First-principles data

SrMg2O3 [Pmmn, No. 59] by r2SCAN+rVV10 => magnetic moment per atom 0.0 Bohr magnetons per atom
Ge2TeS6 [P1] by r2SCAN+rVV10 => magnetic moment per atom 0.0 Bohr magnetons per atom
FeZrO4 [P21/c, No. 14] by r2SCAN+U => magnetic moment per atom 0.0 Bohr magnetons per atom
RbPO3 [P1] by r²SCAN => magnetic moment per atom 0.0 Bohr magnetons per atom
NbNi3P3 [Pnma, No. 62] by r2SCAN+rVV10 => magnetic moment per atom 0.0 Bohr magnetons per atom
ScMg2Si2 [P4/mbm, No. 127] by r²SCAN => magnetic moment per atom 0.0 Bohr magnetons per atom
Sc7As3S6 [P-31m, No. 162] by r2SCAN+rVV10 => magnetic moment per atom 0.0 Bohr magnetons per atom
Ba3Cr2S7 [P21/m, No. 11] by r²SCAN (remark: the magnetic order is undecided) => magnetic moment per atom 0.3 Bohr magnetons per atom
LiAt [P63mc] by r2SCAN+rVV10 => magnetic moment per atom 0.0 Bohr magnetons per atom
BaSrLaSc2AlO8 [Pc] by r²SCAN => magnetic moment per atom 0.0 Bohr magnetons per atom
Li2YbGeS4 [I-42m, No. 121] by r2SCAN+rVV10 => magnetic moment per atom 0.0 Bohr magnetons per atom
beryllium fluoride [P42/mnm, No. 136] by r2SCAN0 => magnetic moment per atom 0.0 Bohr magnetons per atom
ScGa3O3 [P-4m2, No. 115] by r²SCAN => magnetic moment per atom 0.0 Bohr magnetons per atom
Cu2Pd3Te4 [R-3m] by r2SCAN+rVV10 => magnetic moment per atom 0.0 Bohr magnetons per atom
SrNi4O8 [R-3m, No. 166] by HSE => magnetic moment per atom 0.0 Bohr magnetons per atom
Ni2HfO4 [P4/nmm] by r2SCAN+U => magnetic moment per atom 0.0 Bohr magnetons per atom
Ca3RhBi3 [Immm] by r²SCAN (remark: the magnetic order is undecided) => magnetic moment per atom 0.1 Bohr magnetons per atom
LaNiInRuO6 [C2, No. 5] by r2SCAN+U => magnetic moment per atom 0.0 Bohr magnetons per atom
Cs2HgPb [Cmcm, No. 63] by HSEsol => magnetic moment per atom 0.0 Bohr magnetons per atom
ReCoCu2AuGe [P3m1, No. 156] by r²SCAN => magnetic moment per atom 0.5 Bohr magnetons per atom
Pt4Ge [P-421c, No. 114] by r²SCAN => magnetic moment per atom 0.0 Bohr magnetons per atom
Ta2WO8 [Cm, No. 8] by r²SCAN => magnetic moment per atom 0.0 Bohr magnetons per atom
TiNbSn2 [R-3m, No. 166] by r²SCAN => magnetic moment per atom 0.0 Bohr magnetons per atom
TcMn2B [Cmcm, No. 63] by r²SCAN => magnetic moment per atom 0.0 Bohr magnetons per atom
FeTiB2O6 [C2/c] by r2SCAN+U => magnetic moment per atom 0.0 Bohr magnetons per atom
Rb2PtHg [Fm-3m, No. 225] by r²SCAN => magnetic moment per atom 0.0 Bohr magnetons per atom
Co3Au [P-3, No. 147] by r²SCAN => magnetic moment per atom 1.4 Bohr magnetons per atom
GeMoO4 [I41md, No. 109] by r2SCAN+U => magnetic moment per atom 0.3 Bohr magnetons per atom
Y2WN4 [Pc, No. 7] by r²SCAN => magnetic moment per atom 0.0 Bohr magnetons per atom
SrSe2 [I4/mcm] by r²SCAN => magnetic moment per atom 0.0 Bohr magnetons per atom
Zr2Nb3Sn3 [I4/m, No. 87] by r²SCAN => magnetic moment per atom 0.0 Bohr magnetons per atom
AgGaS2 [P21/c] by r²SCAN => magnetic moment per atom 0.0 Bohr magnetons per atom